Calculations on the reaction CH3CCCCH* → CH2CCCCH* + H* on Mo(110) with rev-vdW-DF2 (remark: not checked against measurements) yield a ΔEr (each adsorbed species calculated separately) of 0.05 eV.
Calculations on the etch step (*Si)SiHCl2 + HF(g) → *SiH + SiHCl2F(g) (HF breaking the last Si-Si back bond) on H-terminated Si(111) (one H per surface Si atom) (supercell cross-section 1.15 nm²) with rev-vdW-DF2//r²SCAN+rVV10 (remark: r2SCAN+rVV10 missed its lab check on barriers) yield an intrinsic activation barrier (referenced to the adsorbed reactants) of 1.46 eV, a barrier height relative to the separated reactants of 1.26 eV and a reverse activation barrier with respect to the adsorbed final state of 2.40 eV.
With PBE0-D3(BJ)//ωB97X-D3(BJ), we obtain for the gas-phase ion-pair formation e⁻ + AlMe3(py) → AlMe3⁻ + pyridine⁺ + e⁻ (py: pyridine) (remark: not checked against measurements) a thermochemical threshold at 0 K of 10.04 eV.
Calculations on the initial uptake of (2,4-dimethylpentadienyl)(ethylcyclopentadienyl)ruthenium after the inhibitor bis(dimethylamino)dimethylsilane (100 Pa; a layer with a one-molecule gap in each cell wherever it stays, which leaves SiOCH with none) on bare Cu(111) vs. methylated amorphous SiO2 standing in for SiOCH, σ(Si-CH3) = 2.8 nm⁻², σ(OH) = 1.4 nm⁻² (precursor pressure of 10 Pa) with transition-state theory on r²SCAN+rVV10 (no better than guessing on published processes) (remark: this method missed its lab check on sticking probabilities; first steps on ideal surfaces, not a film's selectivity; one patch of a glass that a learned potential made; the slab may have a lower form; this approach missed its lab check on selectivity; uptake on Cu(111) may be too high; uptake on SiOCH may be too low) yield a log10 uptake rate on Cu(111) minus log10 uptake rate on SiOCH at 250 °C of 7.9 and a log10 uptake rate on Cu(111) minus log10 uptake rate on SiOCH at 350 °C of 6.2.
Calculations on interstitial hydrogen in a stack of amorphous SiO2 sandwiched between Pt(111) electrodes (site 10.4 Å from the electrode's outer plane (interface 1, in a-SiO2), 9.9×10¹³ /cm²) with LAK (remark: one site in one model; a lone defect's would differ; includes a false magnetism of the electrode; only one void was searched; not checked against measurements) yield an E_f(EF,electrode) relative to molecular H2 of 1.42 eV.
Calculations on the gas-phase dissociation ZrCl3(OSiMe3) → ZrCl2(OSiMe3) + Cl with ωB97M-V//ωB97X-D3(BJ) (remark: not checked against measurements) yield a bond cleavage energy at 0 K of 5.01 eV.
Calculations on polar o-ZrO2 with 3.12% of the cations replaced by Ba and 1.56% of the O sites left vacant as compensation (zero stress, single Zr31BaO63 SQS, single domain, axis 1 ∥ long axis, axis 3 ∥ P (fluorite reference)) with HSE06 (remark: not checked against measurements) yield a C44 of 85 GPa, a C55 of 75 GPa and a C66 of 108 GPa.
With r²SCAN+rVV10//rev-vdW-DF2, we obtain for the reaction SiOC(CH3)(CHC(CH3)(O))* → acac* + Si* on Ru/Si-terminated CsCl-type RuSi(110) (acac: acetylacetonate) (remark: not checked against measurements) a ΔEr (each adsorbed species calculated separately) of 0.61 eV.
With ωB97M-V//ωB97X-D3(BJ), we obtain for the gas-phase dissociative ionization e⁻ + GeH3(NEt2) → GeH2(NEt2) + H⁺ + 2 e⁻ (remark: not checked against measurements) a thermochemical threshold at 0 K of 16.78 eV.
With transition-state theory on r²SCAN+rVV10 (no better than guessing on published processes), we obtain for the initial uptake of bis(cyclopentadienyl)cobalt after the inhibitor acetylacetone (enol) (100 Pa; a full layer wherever it stays) on clean Co(0001) compared with amorphous SiO2 with an OH density of 4.1 nm⁻² (precursor pressure of 10 Pa) (remark: this method missed its lab check on sticking probabilities; first steps on ideal surfaces, not a film's selectivity; one patch of a glass that a learned potential made; the slab has a lower form; this approach missed its lab check on selectivity; uptake on Co(0001) may be too high) a log10 uptake rate on Co(0001) minus log10 uptake rate on SiO2 at 150 °C of -26.4, a log10 uptake rate on Co(0001) minus log10 uptake rate on SiO2 at 250 °C of -21.8 and a log10 uptake rate on Co(0001) minus log10 uptake rate on SiO2 at 350 °C of -18.4.
Calculations on the etch step (*Ge)2(*GeBr)GeBr + HBr(g) → (*Ge)2GeBr2 + *GeHBr (HBr breaking the Ge-Ge dimer bond) on Br-Ge(100) surface (2×1, 1 Br on each dimer atom) (supercell cross-section 1.28 nm²) with RPBE//r²SCAN+rVV10 (remark: not checked against measurements) yield a pre-reaction adsorption energy (negative = favorable) of 0.05 eV and an energy of the product state with respect to the non-interacting reactants of 1.40 eV.
With r²SCAN ΔSCF, we obtain for Cl on Se's site next to a vacancy of Se in 2H-WSe2 [P63/mmc] (2H polytype, at the measured lattice, charge -1, atom: Se with 3 W at 2.53 to 2.60 Å and 1 Cl at 3.20 Å, 3.2 Å from the defect) (remark: such values missed their lab check, which had only other elements) a ΔBE(Se 3d) vs. defect-free bulk of -0.55 eV, an initial-state term of ΔEB(Se 3d) (defective minus perfect crystal) of -0.48 eV and a final-state relaxation contribution to the Se 3d BE shift from the perfect-lattice value of -0.07 eV.
With r²SCAN-D4//ωB97X-D3(BJ), we obtain for the gas-phase DEA reaction GaH2Cl + e⁻ → GaH2 + Cl⁻ (remark: not checked against measurements) a thermochemical threshold at 0 K of 0.97 eV.
Calculations on O2 on W(110) with optB88-vdW//rev-vdW-DF2 (remark: the same calculation in rev-vdW-DF2 missed its lab check; some starts fell apart, so it may be short-lived) yield an adsorption energy E_ads (negative = bound) of -1.65 eV and a formation energy with H2O(g) and H2(g) as reference states of 3.12 eV.
Calculations on wurtzite GaN doped with 50% Sc on the cation sites ((0001) film, +3% epitaxial strain, one Ga24Sc24N48 SQS supercell) with r²SCAN+rVV10 (remark: not checked against measurements) yield a kt^2 of 41.7 %.
With r2SCAN, we obtain for an O atom (bonded to 1 In, 1 Ga and 1 Zn; 2.71 Å from the defect) at an O vacancy holding one H (charge +1; as H on metal; the missing O was bonded to 2 In, 1 Ga and 1 Zn; nearest metals Ga at 1.8 Å, Zn at 2.0 Å, In at 2.5 Å, In at 3.1 Å and In at 3.7 Å) in InGaZnO4 in a low-density amorphous state at 5.24 g/cm³ (remark: not checked against measurements; a learned potential made the glass; without the cell's charged background, about 0.2 eV higher per unit of positive charge; with the core hole its sign may differ) an O 1s BE shift (initial state only) vs. mean O BE of the defect-free film of -0.21 eV and a change in the atom's initial-state O 1s binding energy on introducing the defect of -0.34 eV.
With HISS + one-dimensional multiphonon theory with HSE06 coupling, we obtain for Ti(i) in beta-trisilicon tetranitride (N↑ − N↓ equivalent to 1 μB at q = -1 and 0 μB at q = -2) (remark: one charge is never the lowest (negative U); a lower electronic state was found; such values missed their lab check badly, and real capture can be far faster) a direct NMP electron capture cross section, 300 K, charge state -1 of 1.8e-17 cm².
With detailed balance with unit sticking on r²SCAN+rVV10//rev-vdW-DF2, we obtain for NO adsorbed on Si-terminated hexagonal MoSi2(10-11) (remark: the same calculation in rev-vdW-DF2 missed its lab check on binding energies; some starts fell apart, so it may be short-lived) a log10 of the rate constant for desorption in s⁻¹ at 200 °C of -10.1, a log10 of the rate constant for desorption in s⁻¹ at 300 °C of -5.3 and a log10 of the rate constant for desorption in s⁻¹ at 400 °C of -2.0.
Calculations on C on O's site in alpha-quartz SiO2 [P3221] (charge 0, spin 1, about C1 symmetry) with HSE06 yield a summed spin population Σρ(C) of 1.70 electrons, a summed spin population Σρ(O) of 0.20 electrons and a summed spin population Σρ(Si) of 0.10 electrons.
With binary-encounter-Bethe (BEB) theory on Hartree-Fock orbitals with an ωB97M-V threshold, we obtain for gaseous Ga(AsH3) (name: (arsine)gallium) (remark: not checked against measurements) a peak electron-impact total ionization cross section (TICS) of 9.90 Å² and an energy of the electron-impact ionisation cross-section maximum of 52 eV.
Calculations on Al on free-standing pristine 1L h-BN under +4% biaxial strain (tensile) (at the saddle point for penetration through the sheet) with r²SCAN+rVV10 yield a deformation energy of the sheet of 9.78 eV.
With ωB97M-V/SMD//B3LYP-D4 with 12 explicit outer waters, we obtain for the [SbCl2(OH)2]⁻ anion in water (see-saw coordination, S = 0 state) a total IAO charge on the outer water molecules of -0.21 e.
Calculations on gaseous Al(NMe3) (name: (trimethylamine)aluminium) with ωB97X-D3(BJ) yield an Al–N distance of 2.230 Å.
With r²SCAN+rVV10, we obtain for monoclinic (P21/c) HfO2 with Sr on 3.12% of the cation sites and compensating vacancies on 1.56% of the O sites (clamped to the polar phase's (001) plane at -2% biaxial strain, in its own lowest orientation, one quasi-random Hf31SrO63 cell) a mean net Bader charge of Sr of 1.59 e, a mean net Bader charge of Hf of 2.71 e and a mean net Bader charge of O of -1.36 e.
Calculations on wurtzite ZnO(10-10) (initially clean) at a coverage of 0.7 HBr/nm² (1.34 nm^2 surface supercell) with r²SCAN+rVV10 yield a pre-modification mean Bader charge of surface O that becomes bonded to 1 added H of -1.24 e, a final-state mean Bader charge of surface oxygen bonded to 1 added H of -1.25 e, a mean O–Zn back-bond length before modification, for back bonds that stay intact, surface O bonded to 1 of the added H of 1.884 Å and an average backbond length to Zn after the modification for surface O bound to 1 of the added H (intact backbonds only) of 2.042 Å.
Calculations on the aqueous cleavage of the B-O bond of B(OH)2-OSi(OH)3 (a cluster model of borosilicate glass) by HF2⁻ with NH4⁺ (3 further explicit waters, etchant at 1 mol/L, its parts already together, associative path) with r²SCAN-D4/SMD//B3LYP-D4 (remark: this method missed its lab check) yield a Gibbs free energy barrier at 25 °C (largest rise from the reactants or any preceding minimum) of 31.0 kJ mol⁻¹ and a log₁₀(k_TST/s⁻¹) per bond (25 °C, [preassociated etchant] = 1 M) of 7.4.
With B2GP-PLYP-D3(BJ)//ωB97X-D3(BJ), we obtain for the gas-phase dissociative electron attachment e⁻ + Ru(allyl)I(CO)2 → Ru(allyl)I(CO)⁻ + CO (remark: not checked against measurements) a thermochemical threshold at 0 K of -0.48 eV.
With PBE0-D3(BJ)//ωB97X-D3(BJ), we obtain for dissociative attachment of a free electron to an isolated YBr molecule producing Y and Br⁻ (remark: not checked against measurements; an atom's spin-orbit lowering may be too small) a thermochemical threshold at 0 K of 1.19 eV.
With r²SCAN+rVV10, we obtain for the removal of one surface atom as Pt(g) on Br-covered Pt(111) at a coverage of 5.0 Br atoms/nm², starting from the clean surface (0.80 nm^2 surface supercell) (remark: not checked against measurements; an upper bound) an energy cost of removal at the easiest site found, with any ligands abstracted from the surface of 6.48 eV.
With r²SCAN+rVV10, we obtain for the layered hexagonal polymorph of AlN (kept unbuckled) with scandium on 41.7% of all metal sites and every other basal plane left dopant-free (fully relaxed Al28Sc20N48 supercell) a CN_eff(Sc) of 4.8, a mean bond length around Sc of 2.074 Å, a CN_eff(Al) of 4.8, a mean bond length around Al of 2.034 Å, a CN_eff(N) of 4.7 and a mean bond length around N of 2.048 Å.
Calculations on the gas-phase dissociation Ti(NCO)4 → Ti(NCO)3 + NCO with PBE0-D3(BJ)//ωB97X-D3(BJ) (remark: not checked against measurements) yield a bond cleavage energy at 0 K of 4.12 eV.
With PBE0-D3(BJ)//ωB97X-D3(BJ), we obtain for the reaction CuI(g) + Si2H6(g) → Cu(SiH3)(g) + SiH3I(g) (remark: not checked against measurements) an enthalpy change of the reaction at 298 K of 28.6 kJ mol⁻¹.